Computed values

Zr2TiNb2N5 (I4mm), O substituting for N (next to 2 Nb and 4 Zr), 1 in 25
functional: HSE06
remark: doubtful: it includes the strain energy of another functional's geometry
substitution energy: -2.2 eV

Ru7Mo3Ti3 (R3m), tungsten atom occupying a molybdenum lattice site (next to 4 Mo and 12 Ru), 1 in every 12 substituted
functional: r2SCAN
substitution energy: 0.1 eV

Zn3Cd2SSe4 (R3m), indium atom occupying a cadmium lattice site (next to 3 S and 1 Se), 1 in every 8 substituted
functional: LDA
remark: doubtful: it includes the strain energy of another functional's geometry
substitution energy: 0.9 eV

Ti4Pd (I4/mmm), Ta substituting for Ti (next to 1 Pd and 13 Ti), 1 in 20
functional: r2SCAN
substitution energy: -0.1 eV

gray arsenic (R-3m), substitutional tin, 1 in every 54 substituted
functional: r2SCAN+D3(BJ)
remark: doubtful
substitution energy: -0.2 eV

Al9Ni2Ba (P6/mmm), tin atom occupying an aluminum lattice site (2-fold site), 1 in every 18 substituted
functional: PBEsol
substitution energy: 1.1 eV

scandium orthoaluminate perovskite, manganese atom occupying an aluminum lattice site, 1 in every 8 substituted
functional: r2SCAN
substitution energy: 3.5 eV

Ga2Cu2Ag (P4/mbm), platinum atom occupying a copper lattice site, 1 in every 12 substituted
functional: PET-OMAD-S (machine-learned potential)
substitution energy: -1.2 eV